DFT results

Within r2SCAN+rVV10 shifted to the HSE06 gap, monoclinic Sc(NH3)(NH2)F2 [P21/c, #14] is found to have a refractive index in the long-wavelength limit of 1.58, an ε_inf of 2.50, a refractive index at 589 nm of 1.59, a long-wavelength refractive-index anisotropy of 0.018, a birefringence at 589 nm of 0.020 and a νd of 59.
monoclinic CaGe2F6 [C2/c, #15] was studied in r2SCAN shifted to the HSE06 gap, where its refractive index in the long-wavelength limit equals 1.51, its ε_inf equals 2.27, its refractive index at 589 nm equals 1.53, its long-wavelength refractive-index anisotropy equals 0.060, its birefringence at 589 nm equals 0.072 and its νd equals 31.
Within r2SCAN+U shifted to the HSE06 gap, cubic Ra2BiFeO6 [Fm-3m, #225] is found to have a refractive index in the long-wavelength limit of 2.51, an ε_inf of 6.28, a refractive index at 589 nm of 3.03, an energy at which direct absorption first reaches 1 per micrometre of 1.62 eV, a calculated onset–gap separation (E_onset − E_gap) of 0.73 eV and an energy at which direct absorption first reaches 10 per micrometre of 2.14 eV.
monoclinic MnN2F2 [C2/m, #12] was studied in r2SCAN+rVV10 shifted to the HSE06 gap, where its refractive index in the long-wavelength limit equals 1.46, its ε_inf equals 2.13, its refractive index at 589 nm equals 1.47, its long-wavelength refractive-index anisotropy equals 0.107, its birefringence at 589 nm equals 0.111 and its νd equals 76.
trigonal KLiWBr6 [P-31c, #163] was studied in r2SCAN+U+rVV10 shifted to the HSE06 gap, where its refractive index in the long-wavelength limit equals 2.01, its ε_inf equals 4.03, its refractive index at 589 nm equals 2.11, its long-wavelength refractive-index anisotropy equals 0.037, its birefringence at 589 nm equals 0.092 and its energy at which direct absorption first reaches 1 per micrometre equals 1.30 eV.
monoclinic (NH4)2C8O4F4 [C2/m, #12] was studied in r2SCAN+rVV10 shifted to the HSE06 gap, where its refractive index in the long-wavelength limit equals 1.71, its ε_inf equals 2.92, its refractive index at 589 nm equals 1.75, its long-wavelength refractive-index anisotropy equals 0.299, its birefringence at 589 nm equals 0.341 and its νd equals 25.
Within r2SCAN+rVV10 shifted to the HSE06 gap, monoclinic Cs3Ca2NpSe6 [C2/m, #12] is found to have a refractive index in the long-wavelength limit of 2.32, an ε_inf of 5.37, a refractive index at 589 nm of 2.93, a long-wavelength refractive-index anisotropy of 0.100, a birefringence at 589 nm of 0.806 and an energy at which direct absorption first reaches 1 per micrometre of 1.84 eV.
Within r2SCAN+rVV10 shifted to the HSE06 gap, rhombohedral K3Ac3ZrS8 [R-3m, #166] is found to have a refractive index in the long-wavelength limit of 2.15, an ε_inf of 4.60, a refractive index at 589 nm of 2.27, a long-wavelength refractive-index anisotropy of 0.156, a birefringence at 589 nm of 0.202 and a νd of 11.
Within r2SCAN shifted to the HSE06 gap, monoclinic BaCeGeO5 [C2/c, #15] is found to have a refractive index in the long-wavelength limit of 1.88, an ε_inf of 3.52, a refractive index at 589 nm of 1.92, a long-wavelength refractive-index anisotropy of 0.094, a birefringence at 589 nm of 0.102 and a νd of 30.
Within r2SCAN+rVV10 shifted to the HSE06 gap, monoclinic Na2Y2ZrSe6 [C2/m, #12] is found to have a refractive index in the long-wavelength limit of 2.51, an ε_inf of 6.30, a refractive index at 589 nm of 2.79, a long-wavelength refractive-index anisotropy of 0.225, a birefringence at 589 nm of 0.354 and an energy at which direct absorption first reaches 1 per micrometre of 2.80 eV.
triclinic C16H15CdClN2O2S [P-1, #2] was studied in r2SCAN+rVV10 shifted to the HSE06 gap, where its refractive index in the long-wavelength limit equals 1.89, its ε_inf equals 3.56, its refractive index at 589 nm equals 2.03, its long-wavelength refractive-index anisotropy equals 0.580, its birefringence at 589 nm equals 0.790 and its energy at which direct absorption first reaches 1 per micrometre equals 2.69 eV.
Within r2SCAN+rVV10 shifted to the HSE06 gap, monoclinic K3PaSn2S6 [C2/m, #12] is found to have a refractive index in the long-wavelength limit of 2.48, an ε_inf of 6.13, a refractive index at 589 nm of 2.69, a long-wavelength refractive-index anisotropy of 0.328, a birefringence at 589 nm of 0.460 and an energy at which direct absorption first reaches 1 per micrometre of 2.60 eV.